According to SevenNet-l3i5 (machine-learned potential), MoRu6Co3 (P3m1) (+3% biaxial strain in the (10-10) plane, other dimensions held) has an energy relative to the unstrained structure of 38.14 meV per atom and a mean in-plane stress (negative in compression) of 13.98 GPa. At the PET-OMat-S (machine-learned potential) level, V5Ge3 (P63/mcm) (+2% uniaxial strain along [1-100]) (remark: doubtful: this method may have relaxed the cell to another structure than the given one) shows an energy relative to the unstrained structure of -2.061 meV per atom and an axial stress under uniaxial loading (tensile positive) of 0.785 GPa. According to r2SCAN, HgZn4S2Se3 (R3m) (-0.8% equibiaxial strain in (10-10)) has an energy relative to the unstrained structure of 1.079 meV per atom and a mean in-plane stress (negative in compression) of -0.915 GPa. According to MACE-MPA-0 (machine-learned potential), KLaSn2O6 (P4/mmm) ([100] axis strained uniaxially by +2.4%) has an energy relative to the unstrained structure of 5.299 meV per atom and an axial stress under uniaxial loading (tensile positive) of 4.976 GPa. According to MACE-MPA-0 (machine-learned potential), HfSiO4 (F-43m) (uniaxial ε_[110] = +2.4%, ε⊥ = 0) has an energy relative to the unstrained structure of 5.778 meV per atom and an axial stress under uniaxial loading (tensile positive) of 3.291 GPa. According to MACE-MPA-0 (machine-learned potential), ZrNi2Si2 (I4/mmm) (sheared by +6.75% between the [100] and [001] axes) has an energy relative to the unstrained structure of 19.54 meV per atom and a stress in shear of 6.661 GPa. At the MACE-MPA-0 (machine-learned potential) level, Pt7Ni (Fm-3m) ([111] axis strained uniaxially by -1%) shows an energy relative to the unstrained structure of 1.071 meV per atom and an axial stress under uniaxial loading (tensile positive) of -2.269 GPa. According to SevenNet-l3i5 (machine-learned potential), Ti4Mn3Pd (P4/mmm) ([110] axis strained uniaxially by +1.6%) has an energy relative to the unstrained structure of 1.565 meV per atom and an axial stress under uniaxial loading (tensile positive) of 2.243 GPa. According to PET-OMAD-S (machine-learned potential), Ta3NbO6 (P-1) (+2.4% uniaxial strain along [100], other dimensions held) has an energy relative to the unstrained structure of 6.332 meV per atom and an axial stress under uniaxial loading (tensile positive) of 6.228 GPa. According to PBEsol, Ga6PAs5 (Cm) (-1% equibiaxial strain in (010)) has an energy relative to the unstrained structure of 2.381 meV per atom and a mean in-plane stress (negative in compression) of -1.600 GPa. According to CHGNet 0.3.0 (machine-learned potential), InVO4-V (-1% equibiaxial strain in (100)) has an energy relative to the unstrained structure of 1.183 meV per atom and a mean in-plane stress (negative in compression) of -1.653 GPa. According to N12, Pb3SnS4 (C2/c) ([001] axis strained uniaxially by -1.5%) has an energy relative to the unstrained structure of 1.242 meV per atom and an axial stress under uniaxial loading (tensile positive) of -0.944 GPa.